Calculated properties

crystal, space group, case, theory, CBM depth below vacuum [eV]
Ca3Mg2Cu2As4, P-3m1, "(10-12) surface, ending in half a plane of Ca over Cu, from the bulk band edges", hybrid DFT (HSE06), 2.03
ordered Mg0.25Zn0.75S (110) surface, "P-43m, No. 215", "terminated by MgZnS2 over Zn2S2, from the bulk band edges", hybrid DFT (HSE06), 3.14
UAgRbS3 (010) surface, "Cmcm, No. 63", "terminated by Rb over 2 S, from the bulk band edges", r2SCAN+rVV10, 2.24
rhombohedral Sn2K2O3 (01-12) surface, -, "terminated by K2O over Sn2O2, from the bulk band edges", hybrid DFT (HSE06), 0.50
Cu2MgSnTe4, I-4, "(110) surface, ending in Te over CuMg, from the bulk band edges", r2SCAN+rVV10, 5.04
SnBa2S3F2 (001) surface, "Pnma, No. 62", "terminated by 2 S over a half layer of Ba and S, from the bulk band edges", DFT (r2SCAN), 2.28
MnSr2Sb2 (100) surface, "Pnma, No. 62", "terminated by a half layer of Sb over 2 Sb and Mn, from the bulk band edges", r2SCAN+rVV10, 3.89
IrCuCa3O6 (110) surface, "C2/c, No. 15", "terminated by CaO over O, from the bulk band edges", hybrid DFT (HSE06), 3.01
Fe4NiCuO8 (100) surface, "C2/m, No. 12", "terminated by a half layer of Fe2O2 over O, from the bulk band edges", hybrid DFT (HSE06), 6.03
Mg2Nb2O7, C2/m, "(021) surface, ending in O over O, from the bulk band edges", DFT (r2SCAN), 4.74
ordered AlSb0.5P0.5 (101) surface, "I-42d, No. 122", "terminated by a half layer of Sb over Al, from the bulk band edges", hybrid DFT (HSE06), 3.62
chalcopyrite silver gallium diselenide (102) surface, -, "terminated by Se over Ag2Ga2Se2, from the bulk band edges", r2SCAN+rVV10, 4.82
RbLi6B2O6F (010) surface, "Pnma, No. 62", "terminated by Li over O, from the bulk band edges", hybrid DFT (HSE06), -0.16
Hg5O4Cl2 (130) surface, "Ibam, No. 72", "terminated by Cl (out of Hg2Cl) over Cl, HgO2, 2 O, Hg, 2 Hg (out of Hg2Cl) and 2 Hg, from the bulk band edges", DFT (r2SCAN), 6.22
ordered Cd0.5Zn0.5Te (11-3) surface, "Cm, No. 8", "terminated by CdZnTe2 over CdZnTe2, from the bulk band edges", hybrid DFT (HSE06), 3.82
Sr6Se5S (131) surface, "C2/m, No. 12", "terminated by Sr6Se5S over Sr6Se5S, from the bulk band edges", hybrid DFT (HSE06), 1.96